## heterojunction of CdS on Ga₃InAs₄ (strain +0%) with anion-first stacking and gallium–selenium atom pairs
r2SCAN results
remark: positive if it keeps its carrier in the second material
valence band offset: 0.841 eV
conduction band offset (CBO): 0.246 eV

## orthorhombic RbTe₃YZn (space group Cmcm)
r2SCAN+rVV10 results
E_f: -1.3 eV atom⁻¹

## BaRu2Sb2 (space group I4/mmm), (001) surface
r²SCAN results
electron work function: 1.6 eV

## Si: silicon with 3 N and 1 Si added, in charge state +1, structure 75ab04
r²SCAN results
E − E_start: -1.29 eV

## {Lu10Ca2}[Al4Hf2Sc2](Al12)O48:Ce
ΔSCF with PBEsol results
emission transition energy: 2.635 eV

## cubic Ba₂La₆Te₇ (space group Fm-3m)
r2SCAN+rVV10 results
mean atomic volume: 38 Å3/atom

## cubic ordered K₀.₅Na₁.₅O (space group Pn-3m)
r²SCAN results
E_f: -1.2 eV atom⁻¹

## cubic K₂Pb₂S₃ (space group I2₁3)
r²SCAN results
magnetic moment: 0.0 μB per atom

## SiH2(NEt2)2, 100 °C
PBE-D3 results
transition-state energy on oxide: -0.03 eV
energy change for the reaction on oxide: -0.70 eV
common logarithm of the selectivity for the oxide surface: 7.52
log₁₀ of the exposure P·t required to coat the hole, in Pa·s: 3.39

## hexagonal C₂Sn₃Ti₄ (space group P-6m2)
r²SCAN results
mean atomic volume: 16 Å3/atom

## GaSb with Zn impurities at 10^20.12 cm⁻³, grown at 695 °C under conditions corresponding to 0.9 on a scale from anion-poor (0) to anion-rich (1)
HSE (33% exact exchange) defect energies in mass action results
log10 hole carrier concentration (cm-3): 20.11
supersaturation Δμ: -0.279 eV

## monoclinic NO₂TiY (space group Cc)
TASK results
computed smallest vertical gap minus fundamental gap at the TASK level: 0.20 eV